Computed values

HSE06 hybrid DFT predicts that the oxygen-vacancy–hydrogen complex near the interface of a-Al₂O₃-capped β-Ga₂O₃(2̄01) (6.0 Å inside β-phase Ga₂O₃ from interface #1) (remark: one site in one model; a metastable level; the passivant doesn't stay bonded at the defect; this method missed its lab check) has a (+2/+1) charge-state transition level above the valence-band edge of β-Ga₂O₃ of 1.39 eV.
LC-ωPBE-D3(BJ)/SMD//B3LYP-D4 gives the rupture of the Si–O bond of Si(NH₂)(OH)₂-OSiH₃ (a model cluster for silicon oxynitride) by a water molecule with the aid of H₃PO₄ in aqueous solution (extra explicit waters: 3, etchant: 1 M, mechanism: associative, path: alternative to the lowest found) (remark: this method missed its lab check) an overall free-energy barrier ΔG‡ (25 °C, largest climb from the reactants or any earlier minimum) of 63.8 kJ/mol.
rev-vdW-DF2 predicts that the reaction AlH(CH3)2* → Al(CH3)2* + H* on Al-terminated RuAl(100) precovered with 5.6 Cl per nm² (1.07 nm² cell) (remark: the barrier may be too high, as the path starts above the reactants' lowest state; the search may have missed a lower arrangement of the layer) has a transition-state Al–H bond length for the bond being broken of 3.07 angstrom, a modulus of the imaginary harmonic frequency of the transition structure on a rigid slab of 256 1/cm, a total net Bader charge of the adsorbed species in the TS geometry of -0.11 e and a ΔE_ZPE‡ for the forward reaction of -0.06 eV.
transition-state theory on r2SCAN+rVV10 predicts that the etch step (*N)2(*NH)SiCl + HF(g) + H2O(g) → (*N)2(*NH)SiF + HCl(g) + H2O(g) (HF replacing Cl, with H2O as the proton's relay) on β-Si3N4(0001) with 6.0 NH2 and 6.0 NH per nm² (1.50 nm² cell) (remark: this method missed its lab check on barriers; a higher saddle may lie on the way) has a log10 of the rate constant in s⁻¹ for reaction from the adsorbed state at 25 °C of -18.7, a log10 of the rate constant in s⁻¹ for reaction from the adsorbed state at 250 °C of -4.7 and a log10 of the rate constant in s⁻¹ for reaction from the adsorbed state at 600 °C of 2.8.
rev-vdW-DF2 gives the reaction Zr(MeCp)2* → Zr(MeCp)* + (MeCp)* on Al-terminated D023-ZrAl3(110) (remark: this method puts whole depositions too far uphill) a reaction energy relative to isolated adsorbed species, without coadsorbate interactions of -0.42 eV.
PBEsol ΔSCF on r2SCAN+rVV10 geometries predicts that a surface Rh atom (bonded to H and 9 Rh, and to C of the adsorbate; 0.1 Å above the adsorbate-free surface's top heavy atom; one of 2 alike) beside the adsorbed product of the step Me* → CH2* + H* (earlier: Me is adsorbed alone) on clean Rh(111) surface (coverage 1.01 × 10¹⁴ cm⁻²) (remark: the product may have lower forms) has a BE(Rh 3d5/2) relative to the Fermi edge with single-line experimental calibration of 307.09 eV and a Rh 3d5/2 core-level shift with respect to the substrate line of -0.13 eV.
HSE06 band edges on the r2SCAN+rVV10 line-up predicts that the short-circuited W(110)/Pca2_1-ZrO₂(001)/W(110) heterostructure (8 cation planes thick, bcc W strained to fit the film, abrupt single-domain model, polarization counted from cubic fluorite, with 1 O removed for each outermost cation at its top interface, polarized away from the top interface) (remark: this method missed its lab check) has a φBn at the interface where P points from the electrode into the film of 1.70 eV, an electron Schottky barrier height with polarization pointing toward the interface of 2.33 eV, a p-type SBH (polarization away from the interface) of 3.86 eV and a hole Schottky barrier height with polarization pointing toward the interface of 3.23 eV.
transition-state theory on HSE06-D3(BJ)//r2SCAN+rVV10 predicts that the ligand transfer F* + B(CH3)3 → CH3* + BF(CH3)2, which hands CH3 to a top Al atom (originally bonded to 2 O and 2 F) on fluorinated (0001)-oriented alpha-phase Al₂O₃, fluorine areal density 10.2×10¹⁴ cm⁻² (1.37 nm² surface cell) (remark: r2SCAN+rVV10 missed its lab check on barriers; the products lie above the transition state; the starting site has a lower form) has a log10 of the rate per vacant site in s⁻¹ for barrier crossing from the gas phase, 1 Torr and 150 °C of -1.0, a log10 of the rate per vacant site in s⁻¹ for barrier crossing from the gas phase, 1 Torr and 250 °C of -0.8, a log10 of the rate per vacant site in s⁻¹ for barrier crossing from the gas phase, 1 Torr and 350 °C of -0.6, a log10 of the rate constant (s⁻¹) from the adsorbed state at 150 °C of 7.6, a log10 of the rate constant (s⁻¹) from the adsorbed state at 250 °C of 8.4 and a log10 of the rate constant (s⁻¹) from the adsorbed state at 350 °C of 8.9.
DFT (PBEsol) predicts that the band of the O-H stretch of OH bonded to Si (one mode per cell) at the reacting site before the step O-SiMe3* + Sn(NMe2)4 → O-Sn(NMe2)3* + SiMe3(NMe2) (earlier: SiMe3(NMe2) binds at O-H and loses NMe2 as HNMe2) on α-cristobalite SiO2(101) with 4.9 single silanols per nm² (1.6 nm² cell) has an average bond length for the stretching mode of 0.975 angstrom.
HSE06 on r2SCAN geometries predicts that an In atom (bonded to 5 O; 3.35 Å from the defect) at an O vacancy holding one H (charge -1; as H on metal; the missing O was bonded to 1 Ga and 3 Zn; nearest metals Zn at 1.6 Å, Zn at 1.8 Å, Ga at 1.9 Å, Zn at 2.0 Å and In at 3.4 Å) in amorphous InGaZnO₄ (a-InGaZnO₄) (remark: such values missed their lab check, which had only other elements; a learned potential made the glass; metals trap two of the electrons, and in HSE06 such forms are almost never as stable as charge +1) has a ¹¹⁵In quadrupolar coupling constant C_Q of -136 MHz.
r2SCAN meta-GGA predicts that a vacant O site near the interface of (001)-oriented monoclinic HfO₂ on amorphous SiO₂ (0.6 Å into the amorphous SiO2 from interface 1, total charge +2, reaction: H in the O vacancy + H on a nearby anion → the vacancy + H2) (remark: one path at one site in one model; not checked against measurements) has an Ea,fwd of 0.58 eV, a reverse reaction barrier of 1.34 eV and a reaction energy, ΔE of -0.76 eV.
r2SCAN meta-GGA predicts that an O atom (bonded to 4 Zn at 1.94 to 2.03 Å) (the lower in coupling of 2 such) in indium zinc oxide (amorphous, 1 In per 5 Zn) (melt-quench model no. 5, without defects) (remark: such values missed their lab check; a learned potential made the glass) has a ¹⁷O quadrupole coupling C_Q (eQV_zz/h) of -1.78 MHz and an asymmetry parameter η of the electric field gradient tensor of 0.43.